Calculated properties

Crystal, Space group, Method, Result
LaAu, R-3m, DFT (PBEsol), density 9.769 g/cm³; mean distance to the nearest neighbour 3.068 Å; lattice constant a 4.139 Å; lattice constant c 11.54 Å; shortest distance from Au to another atom 3.068 Å
hexagonal Zr₂Te, "P6₃/mmc, no. 194", r2SCAN+SOC, density of states within about 0.2 eV of the Fermi level 0.439 states/eV per atom